With optB86b-vdW, we obtain for a bilayer of GaSe-type GaInSe2 (Se-In-Ga-Se from the bottom) on SnSe2 in AbC AbbA stacking (sites lettered from the bottom, anions in capitals, strained to a common lattice) (remark: not checked against measurements) an electrostatic potential step (vacuum above minus below) of 313.5 mV, an interlayer shear mode of rigid layers of 15.3 cm-1 and an interlayer breathing mode of rigid layers of 24.7 cm-1.